Simulation summary

Formula & Space group & System & Method & Bader charge on Sc [e] & Closest Sc-N contact [Å] & Elongation along the sheet normal [Å] \\
\hline
titanium nitride & No. 225 & (100) cleavage through a layer of substitutional Sc on Ti sites, areal density of Sc 2.79 per nm² (1 every 4 planar primitive cells), neutral cell, future cleavage plane between layers 2.12 Å apart with Ti and N outermost on each face, Sc sheet in the bulk before fracture & r2SCAN & 1.77 & 2.149 & 0.08 \\